vacuum-separated ZrO$_{2}$ (001) slab containing 6 cation layers and constructed from the monoclinic structure (space group P21/c), 1 H$_{2}$O adsorbed on each surface per 27 Å² cell
functional: r2SCAN+rVV10
remark: the same calculation in HSE06 missed its lab check; sensitive to the arrangement of H; the k-mesh can miss a band edge
ionisation energy (from the bulk band edge, mean of both faces): 7.07 eV

freestanding (001)-oriented tetragonal Hf$_{0.5}$Zr$_{0.5}$O$_{2}$ (P42/nmc) thin film with a thickness of 6 cation layers, indexed with a = 3.6 Å, b = 3.6 Å, c = 5.2 Å, alternating Hf/Zr layers, no adsorbates
functional: one-shot HSE06 on r2SCAN+rVV10 orbitals and geometries
remark: this method missed its lab check; the k-mesh can miss a band edge
ionisation energy (from the bulk band edge, mean of both faces): 8.93 eV

Pca2_1 HfO$_{2}$ (101) slab in vacuum (8 cation layers), c as polar axis, F⁻ bound to the positive polar surface and F on O sites of the negative one, areal density 1 per 36 Å² each
functional: one-shot HSE06 on r2SCAN+rVV10 orbitals and geometries
remark: this method missed its lab check; the k-mesh can miss a band edge
ionisation energy (from the bulk band edge, polarization's positive face): 7.83 eV
ionisation energy (from the bulk band edge, polarization's negative face): 8.44 eV

free-standing (001)-cut membrane of rutile-structured TiO$_{2}$ (P42/mnm) comprising 10 cationic layers, 2×2 cell, with 2 × (O replaced by 2 F) on each face per 84 Å² cell
functional: r2SCAN+rVV10
remark: the same calculation in HSE06 missed its lab check; the k-mesh can miss a band edge
ionisation energy (from the bulk band edge, mean of both faces): 7.59 eV